Calculated properties

Sr$_3$BaGe$_2$ (space group #26)
functional: r²SCAN
electron effective mass m$_n$* (density of states): 0.27 m₀
effective density of states in the conduction band at room temperature: 3.4e+18 cm^-3
energy difference between the first and second conduction bands: 0.56 eV
valence-band hole effective mass: 0.34 m₀
density of states effective mass of holes: 0.62 m₀
effective density of states for holes at room temperature: 1.2e+19 cm^-3

C19H12N2O2S (space group P-1)
functional: r2SCAN+rVV10
electron effective mass m$_n$* (density of states): 8.7 m₀
effective density of states in the conduction band at room temperature: 6.5e+20 cm^-3
energy difference between the first and second conduction bands: 0.03 eV
valence-band hole effective mass: 6.2 m₀
density of states effective mass of holes: 7.4 m₀
effective density of states for holes at room temperature: 5.1e+20 cm^-3

garnet-type Ga$_3$Sc$_2$La$_3$O$_{12}$
functional: r²SCAN
electron effective mass m$_n$* (density of states): 0.49 m₀
effective density of states in the conduction band at room temperature: 8.6e+18 cm^-3
energy difference between the first and second conduction bands: 0.83 eV
valence-band hole effective mass: 8.0 m₀
density of states effective mass of holes: 11 m₀
effective density of states for holes at room temperature: 9.2e+20 cm^-3

Ga$_2$NiGeO$_6$ (space group #15)
functional: r2SCAN+U
electron effective mass m$_n$* (density of states): 0.29 m₀
effective density of states in the conduction band at room temperature: 4e+18 cm^-3
energy of the next same-spin conduction band above the lowest conduction band: 1.79 eV
valence-band hole effective mass: 6.7 m₀
density of states effective mass of holes: 8.8 m₀
effective density of states for holes at room temperature: 6.5e+20 cm^-3

BiCsSeS (space group #160)
functional: r2SCAN+rVV10
electron effective mass m$_n$* (density of states): 0.29 m₀
effective density of states in the conduction band at room temperature: 4e+18 cm^-3
energy difference between the first and second conduction bands: 1.43 eV
valence-band hole effective mass: 1.7 m₀
density of states effective mass of holes: 7.0 m₀
effective density of states for holes at room temperature: 4.6e+20 cm^-3

Mn(NH3)2I2 (space group C2/m)
functional: r2SCAN+U+rVV10
electron effective mass m$_n$* (density of states): 1.2 m₀
effective density of states in the conduction band at room temperature: 3.3e+19 cm^-3
energy of the next same-spin conduction band above the lowest conduction band: 0.05 eV
valence-band hole effective mass: 2.1 m₀
density of states effective mass of holes: 3.3 m₀
effective density of states for holes at room temperature: 1.5e+20 cm^-3

CdHgGe$_2$O$_6$ (space group #15)
functional: r²SCAN
electron effective mass m$_n$* (density of states): 0.36 m₀
effective density of states in the conduction band at room temperature: 5.5e+18 cm^-3
energy difference between the first and second conduction bands: 2.48 eV
valence-band hole effective mass: 3.9 m₀
density of states effective mass of holes: 5.8 m₀
effective density of states for holes at room temperature: 3.5e+20 cm^-3

N$_2$H$_8$OsBr$_6$ (space group #139)
functional: r2SCAN+rVV10
electron effective mass m$_n$* (density of states): 5.9 m₀
effective density of states in the conduction band at room temperature: 3.6e+20 cm^-3
energy of the next same-spin conduction band above the lowest conduction band: 0.00 eV
valence-band hole effective mass: 2.0 m₀
density of states effective mass of holes: 3.1 m₀
effective density of states for holes at room temperature: 1.4e+20 cm^-3